First-principles data

Calculations on Mg36CoIr17 (space group P4/mmm) with DFT (r2SCAN) yield a density of 7.81 g/cm³, a cohesive energy of 3.79 eV/atom and a states at Fermi level of 0.31 per eV per atom.
With DFT (r2SCAN), we obtain for orthorhombic La2RhSi (space group #38) a density of 6.76 g/cm³, an energy above competing phases of 49 meV/atom, a cohesive energy of 5.29 eV/atom and a states at Fermi level of 1.00 per eV per atom.
With DFT-PBEsol, we obtain for WC-type ZrSe a density of 7.28 g/cm³, an energy above competing phases of -149 meV/atom and a states at Fermi level of 0.09 per eV per atom.
With DFT (r2SCAN), we obtain for antiperovskite Mn3RhN (space group #221) a density of 7.73 g/cm³, an energy above competing phases of -20 meV/atom, a cohesive energy of 4.50 eV/atom and a states at Fermi level of 0.39 per eV per atom.
Calculations on orthorhombic LiInGe2O6 (space group #61) with DFT (r2SCAN) yield a density of 4.99 g/cm³, an energy above competing phases of 5 meV/atom and a cohesive energy of 4.80 eV/atom.
Calculations on rhombohedral Pb4GeTeS4 (space group #166) with r2SCAN+rVV10 yield a density of 7.32 g/cm³, an energy above competing phases of 82 meV/atom and a cohesive energy of 3.62 eV/atom.
With DFT (r2SCAN), we obtain for K2NaFeO3 (space group Cmme) a density of 3.02 g/cm³, an energy above competing phases of -10 meV/atom and a cohesive energy of 3.95 eV/atom.
Calculations on orthorhombic YMoO3 (space group #62) with r2SCAN+rVV10 yield a density of 6.43 g/cm³, an energy above competing phases of 143 meV/atom and a cohesive energy of 6.64 eV/atom.
With DFT (r2SCAN), we obtain for orthorhombic GaAl7Ta16O48 (space group #69) a density of 8.40 g/cm³, an energy above competing phases of 62 meV/atom and a cohesive energy of 7.07 eV/atom.
With r2SCAN+rVV10, we obtain for LaMgPdSi2 (space group I-4m2) a density of 5.65 g/cm³, an energy above competing phases of -19 meV/atom, a cohesive energy of 4.83 eV/atom and a states at Fermi level of 0.25 per eV per atom.
With DFT (r2SCAN), we obtain for trigonal Pd3Te4 (space group #164) a density of 8.53 g/cm³, an energy above competing phases of 22 meV/atom, a cohesive energy of 3.39 eV/atom and a states at Fermi level of 0.49 per eV per atom.
Calculations on hexagonal Ta3NbC4 (space group #187) with DFT (r2SCAN) yield a density of 12.77 g/cm³, an energy above competing phases of 5 meV/atom, a cohesive energy of 8.28 eV/atom and a states at Fermi level of 0.17 per eV per atom.
With r2SCAN+rVV10, we obtain for Ag2CdSnSe3S (space group Cm) a density of 5.58 g/cm³ and a cohesive energy of 3.17 eV/atom.
With DFT (r2SCAN), we obtain for orthorhombic SrAu3Al3 (space group #59) a density of 9.16 g/cm³, an energy above competing phases of 16 meV/atom, a cohesive energy of 3.89 eV/atom and a states at Fermi level of 0.28 per eV per atom.
With DFT (r2SCAN), we obtain for tetragonal Na2TiGeO5 (space group #129) a density of 3.61 g/cm³, an energy above competing phases of -12 meV/atom and a cohesive energy of 5.21 eV/atom. Experiment gives it a density of 3.56 g/cm³ (single crystal, X-ray density, X-ray diffraction).
With DFT (r2SCAN), we obtain for tetragonal Fe4Co (space group #139) a density of 8.12 g/cm³, an energy above competing phases of -6 meV/atom, a cohesive energy of 4.79 eV/atom and a states at Fermi level of 0.41 per eV per atom.
With DFT (r2SCAN), we obtain for tetragonal AgCd2AlSe4 (space group #121) a density of 5.26 g/cm³, an energy above competing phases of -1 meV/atom and a cohesive energy of 3.10 eV/atom.
With DFT (r2SCAN), we obtain for Nd2CuO4-type La2PdO4 (NM calculation) a density of 7.16 g/cm³, a cohesive energy of 6.15 eV/atom and a states at Fermi level of 0.388 per eV per atom. Measurements on La2PdO4 (I4/mmm) find a density of 7.177 g/cm³ (powder, X-ray).
Calculations on monoclinic Y3PdGe3 (space group #12) with DFT (r2SCAN) yield a density of 6.55 g/cm³, an energy above competing phases of 2 meV/atom, a cohesive energy of 5.02 eV/atom and a states at Fermi level of 0.42 per eV per atom.
With DFT (r2SCAN), we obtain for cubic LuPaTc2 (space group #225) a density of 12.97 g/cm³, an energy above competing phases of 35 meV/atom, a cohesive energy of 6.07 eV/atom and a states at Fermi level of 0.68 per eV per atom.
With DFT (r2SCAN), we obtain for monoclinic Na2B2Se7 (space group #15) a density of 3.90 g/cm³, an energy above competing phases of -13 meV/atom and a cohesive energy of 3.44 eV/atom.
Calculations on tetragonal PtCu2Zn (space group #123) with DFT (r2SCAN) yield a density of 12.50 g/cm³, an energy above competing phases of -17 meV/atom, a cohesive energy of 4.07 eV/atom and a states at Fermi level of 0.19 per eV per atom.
Calculations on trigonal Cd5TeSe4 (space group #156) with r2SCAN+rVV10 yield a density of 5.64 g/cm³, an energy above competing phases of 12 meV/atom and a cohesive energy of 2.67 eV/atom.
Calculations on hexagonal lanthanum orthophosphate with r2SCAN+rVV10 yield a density of 4.01 g/cm³, an energy above competing phases of 63 meV/atom and a cohesive energy of 6.47 eV/atom. Experiment gives LaPO4 (monazite, P21/c) a density of 5.08 g/cm³ (calculated from cell).